Simulation summary

Ti4C2AsSe in P-6m2 by MACE-MPA-0 (machine-learned potential) -> polycrystalline shear modulus in the Voigt-Reuss-Hill approximation 107.9 GPa, VRH Young's modulus 266.8 GPa, elastic stiffness coefficient c11 303.1 GPa, elastic stiffness coefficient c12 99.05 GPa, elastic stiffness coefficient c13 108.0 GPa, elastic stiffness coefficient c33 283.4 GPa
Li3VO4 in C2/m, on the lattice of Li3NbO4 by GGA-PBEsol -> polycrystalline shear modulus in the Voigt-Reuss-Hill approximation 35.37 GPa, VRH Young's modulus 87.02 GPa, Hill-averaged Poisson ratio 0.230, speed of sound (longitudinal, polycrystalline) 5.740 km s⁻¹, polycrystalline transverse sound velocity 3.399 km s⁻¹
Ag2HgSnSe3Te in Cm by GGA-PBEsol -> polycrystalline shear modulus in the Voigt-Reuss-Hill approximation 13.15 GPa, VRH Young's modulus 36.18 GPa, Hill-averaged Poisson ratio 0.376, speed of sound (longitudinal, polycrystalline) 3.188 km s⁻¹, polycrystalline transverse sound velocity 1.421 km s⁻¹, elastic Debye temperature θD 155.9 K
Ir5Sn2 in P4/mmm by MACE-MPA-0 (machine-learned potential) -> polycrystalline shear modulus in the Voigt-Reuss-Hill approximation 61.42 GPa, VRH Young's modulus 166.1 GPa, elastic stiffness coefficient c11 255.9 GPa, elastic stiffness coefficient c12 166.4 GPa, elastic stiffness coefficient c13 159.9 GPa, elastic stiffness coefficient c33 210.0 GPa